Task: estimate the HSE06 on r2SCAN geometries result for an O atom (neighbours Ga at 1.81 Å (which has 3 O), Zn at 1.95 Å (4 O), In at 2.08 Å (6 O); 3.07 Å from the defect) at an O vacancy holding one H (charge 0; as H on metal; the missing O was bonded to 2 Ga and 1 Zn; nearest metals Ga at 1.7 Å, Ga at 1.8 Å, Zn at 2.0 Å, Zn at 3.8 Å and In at 3.8 Å) in amorphous InGaZnO₄ (remark: a learned potential made the glass; it may ionize in a larger cell; this form is never the stable one in HSE06).
Answer: local s spin magnetization inside the PAW sphere 0.003 electrons and n_p↑ − n_p↓ within the atomic PAW sphere 0.036 electrons

Q: What does LAK on r2SCAN geometries give for an H atom (neighbours Zn at 1.57 Å (which has 3 O), Zn at 1.74 Å (3 O); nearest O at 2.41 and 2.48 Å) at an O vacancy with one H 2.0 Å away (charge 0; as H on metal; the missing O was bonded to 4 Zn; the metals nearest to the vacant site are Zn at 1.9 Å, Zn at 1.9 Å, Zn at 2.3 Å, Zn at 2.4 Å and Zn at 3.4 Å) in amorphous In-Zn oxide (In:Zn = 1:5) (remark: a learned potential made the glass; it may ionize in a larger cell; this form is never the stable one in HSE06)?
A: The local s spin magnetization inside the PAW sphere is 0.012 electrons.

Q: What does HSE06 on r2SCAN geometries give for an H atom (neighbours Zn at 1.65 Å (which has 2 O), Zn at 1.73 Å (3 O); nearest O at 2.56 and 2.79 Å) at an O vacancy holding one H (charge 0; as H on metal; the missing O was bonded to 1 Ga and 2 Zn; nearest metals Zn at 1.6 Å, Ga at 1.9 Å, Zn at 1.9 Å, Zn at 3.1 Å and Zn at 3.5 Å) in amorphous Ga-Zn oxide (Ga:Zn = 1:5) (remark: a learned potential made the glass; it may ionize in a larger cell; this form is never the stable one in HSE06)?
A: The local s spin magnetization inside the PAW sphere is 0.032 electrons.

Task: estimate the DFT-r2SCAN result for an H atom (neighbours Zn at 1.64 Å (which has 3 O), In at 2.13 Å (6 O); nearest O at 2.60 and 2.65 Å) at an O vacancy with one H 2.3 Å away (charge 0; as H on metal; the missing O was bonded to 1 In and 3 Zn; the metals nearest to the vacant site are Zn at 1.7 Å, Zn at 1.8 Å, Zn at 1.8 Å, In at 2.3 Å and Ga at 3.6 Å) in amorphous 1:1:4 indium-gallium-zinc oxide (remark: a learned potential made the glass; it may ionize in a larger cell; this form is never the stable one in HSE06).
Answer: local s spin magnetization inside the PAW sphere 0.037 electrons

Task: estimate the HSE06 on r2SCAN geometries result for a Zn atom (neighbours O at 1.87 and 1.90 Å; nearest metal Zn at 2.64 Å; 2.28 Å from the defect) with the most spin in its sphere at an O vacancy holding one H (charge 0; as H on metal; the missing O was bonded to 1 In and 3 Zn; nearest metals Zn at 2.0 Å, Zn at 2.3 Å, Zn at 2.3 Å, In at 2.4 Å and Zn at 2.7 Å) in amorphous In-Zn oxide (In:Zn = 1:2) (remark: a learned potential made the glass; it may ionize in a larger cell; this form is never the stable one in HSE06).
Answer: local s spin magnetization inside the PAW sphere 0.073 electrons, n_p↑ − n_p↓ within the atomic PAW sphere 0.058 electrons and local d spin magnetization in the PAW sphere 0.015 electrons

Q: What does LAK on r2SCAN geometries give for an O atom (neighbours Ga at 1.85 Å (which has 4 O), In at 2.14 Å (6 O), In at 2.26 Å (6 O); 2.76 Å from the defect) at an O vacancy with one H 2.8 Å away (charge 0; as H on metal; the missing O was bonded to 2 In and 1 Ga; the metals nearest to the vacant site are Ga at 1.8 Å, Ga at 2.3 Å, In at 2.4 Å, Zn at 2.5 Å and In at 2.9 Å) in amorphous 4:2:3 indium-gallium-zinc oxide (remark: a learned potential made the glass; it may ionize in a larger cell; this form is never the stable one in HSE06)?
A: The local s spin magnetization inside the PAW sphere is 0.005 electrons and the n_p↑ − n_p↓ within the atomic PAW sphere is 0.035 electrons.

Task: estimate the HSE06 on r2SCAN geometries result for an O atom (neighbours Ga at 1.87 Å (which has 4 O), Ga at 1.94 Å (3 O), Zn at 1.94 Å (3 O); 2.87 Å from the defect) at an O vacancy (charge +1; the missing O was bonded to 2 Ga and 1 Zn; nearest metals Ga at 1.9 Å, Zn at 2.5 Å, Zn at 2.9 Å, Ga at 3.2 Å and Ga at 3.5 Å) in amorphous Ga-Zn oxide (Ga:Zn = 2:1) (remark: a learned potential made the glass; this form is never the stable one in HSE06).
Answer: local s spin magnetization inside the PAW sphere 0.018 electrons and n_p↑ − n_p↓ within the atomic PAW sphere 0.052 electrons

Q: What does LAK on r2SCAN geometries give for a Ga atom (neighbours O at 1.78, 1.79 and 1.94 Å; nearest metal Ga at 2.70 Å; 1.83 Å from the defect) with the most spin in its sphere at an O vacancy with one H 2.1 Å away (charge 0; as H on metal; the missing O was bonded to 3 Ga; the metals nearest to the vacant site are Ga at 1.1 Å, Ga at 1.8 Å, Ga at 3.0 Å, Ga at 3.5 Å and Ga at 3.7 Å) in amorphous Ga2O3 (remark: a learned potential made the glass; this form is never the stable one in HSE06)?
A: The local s spin magnetization inside the PAW sphere is 0.054 electrons, the n_p↑ − n_p↓ within the atomic PAW sphere is 0.084 electrons and the local d spin magnetization in the PAW sphere is 0.020 electrons.

Q: What does LAK on r2SCAN geometries give for an O atom (neighbours Ga at 1.96 Å (which has 3 O), In at 2.15 Å (4 O), In at 2.23 Å (5 O), In at 2.35 Å (6 O); 2.56 Å from the defect) at an O vacancy with one H 2.4 Å away (charge 0; as H on metal; the missing O was bonded to 3 In and 1 Ga; the metals nearest to the vacant site are Ga at 1.6 Å, In at 2.3 Å, In at 2.5 Å, In at 3.6 Å and Ga at 3.8 Å) in amorphous 3:1:1 indium-gallium-zinc oxide (remark: a learned potential made the glass; it may ionize in a larger cell; this form is never the stable one in HSE06)?
A: The local s spin magnetization inside the PAW sphere is 0.013 electrons and the n_p↑ − n_p↓ within the atomic PAW sphere is 0.064 electrons.

Q: What does HSE06 on r2SCAN geometries give for a Zn atom (neighbours O at 1.95, 1.97, 2.00 and 2.12 Å; nearest metal Zn at 2.82 Å; 4.72 Å from the defect) at an O vacancy holding one H (charge 0; as H on metal; the missing O was bonded to 1 In, 2 Ga and 1 Zn; nearest metals Zn at 1.7 Å, Ga at 1.9 Å, Ga at 2.3 Å, In at 2.7 Å and Ga at 3.2 Å) in amorphous 1:3:6 indium-gallium-zinc oxide (remark: a learned potential made the glass; it may ionize in a larger cell; this form is never the stable one in HSE06)?
A: The local s spin magnetization inside the PAW sphere is 0.010 electrons, the n_p↑ − n_p↓ within the atomic PAW sphere is 0.014 electrons and the local d spin magnetization in the PAW sphere is 0.014 electrons.

Task: estimate the HSE06 on r2SCAN geometries result for an O atom (neighbours Ga at 1.82 Å (which has 3 O), Zn at 1.93 Å (5 O), Ga at 2.00 Å (5 O); 3.63 Å from the defect) at an O vacancy holding one H (charge 0; as H on metal; the missing O was bonded to 3 Ga; nearest metals Ga at 1.8 Å, Ga at 1.9 Å, Ga at 2.5 Å, Ga at 3.0 Å and Zn at 3.0 Å) in amorphous Ga-Zn oxide (Ga:Zn = 5:1) (remark: a learned potential made the glass; this form is never the stable one in HSE06).
Answer: local s spin magnetization inside the PAW sphere 0.004 electrons and n_p↑ − n_p↓ within the atomic PAW sphere 0.050 electrons

Q: What does LAK on r2SCAN geometries give for an H atom (neighbours In at 1.93 Å (which has 5 O), In at 2.05 Å (4 O); nearest O at 2.56 and 2.58 Å) at an O vacancy with one H 2.2 Å away (charge 0; as H on metal; the missing O was bonded to 2 In and 1 Ga; the metals nearest to the vacant site are Ga at 1.7 Å, In at 2.0 Å, In at 2.4 Å, Ga at 3.4 Å and Zn at 3.5 Å) in amorphous 3:1:2 indium-gallium-zinc oxide (remark: a learned potential made the glass; this form is never the stable one in HSE06)?
A: The local s spin magnetization inside the PAW sphere is 0.029 electrons.

Q: What does LAK on r2SCAN geometries give for an H atom (neighbours Ga at 1.67 Å (which has 4 O), Zn at 1.75 Å (3 O); nearest O at 2.75 and 2.92 Å) at an O vacancy holding one H (charge 0; as H on metal; the missing O was bonded to 2 Ga and 1 Zn; nearest metals Zn at 1.7 Å, Ga at 2.1 Å, Ga at 2.1 Å, Ga at 3.4 Å and Zn at 3.4 Å) in amorphous GaZnO_x (Ga/Zn = 1/2) (remark: a learned potential made the glass; it may ionize in a larger cell; this form is never the stable one in HSE06)?
A: The local s spin magnetization inside the PAW sphere is 0.012 electrons.

Task: estimate the DFT-r2SCAN result for an H atom (neighbours In at 1.92 Å (which has 5 O), In at 2.11 Å (5 O); nearest O at 2.65 and 2.67 Å) at an O vacancy holding one H (charge 0; as H on metal; the missing O was bonded to 4 In; nearest metals In at 2.4 Å, In at 2.5 Å, In at 2.5 Å, In at 2.5 Å and In at 2.6 Å) in amorphous In₂O₃ (remark: a learned potential made the glass; it may ionize in a larger cell; this form is never the stable one in HSE06).
Answer: local s spin magnetization inside the PAW sphere 0.023 electrons

Task: estimate the DFT-r2SCAN result for an O atom (neighbours Zn at 1.89 Å (which has 3 O), Zn at 1.93 Å (4 O), Zn at 2.06 Å (5 O), Zn at 2.14 Å (5 O); 2.22 Å from the defect) at an O vacancy with one H 3.5 Å away (charge 0; as H on metal; the missing O was bonded to 1 Ga and 3 Zn; the metals nearest to the vacant site are Zn at 1.6 Å, Zn at 2.0 Å, Zn at 2.0 Å, Zn at 2.2 Å and Zn at 3.2 Å) in amorphous 2:1:3 indium-gallium-zinc oxide (remark: a learned potential made the glass; this form is never the stable one in HSE06).
Answer: local s spin magnetization inside the PAW sphere 0.003 electrons and n_p↑ − n_p↓ within the atomic PAW sphere 0.047 electrons

Q: What does DFT-r2SCAN give for an H atom (neighbours Zn at 1.74 Å (which has 4 O), Zn at 1.80 Å (4 O); nearest O at 2.55 and 2.60 Å) at an O vacancy with one H 2.8 Å away (charge 0; as H on metal; the missing O was bonded to 1 In, 1 Ga and 2 Zn; the metals nearest to the vacant site are Ga at 2.0 Å, In at 2.0 Å, Zn at 2.2 Å, Zn at 2.5 Å and In at 3.6 Å) in amorphous 3:2:1 indium-gallium-zinc oxide (remark: a learned potential made the glass; it may ionize in a larger cell; this form is never the stable one in HSE06)?
A: The local s spin magnetization inside the PAW sphere is 0.028 electrons.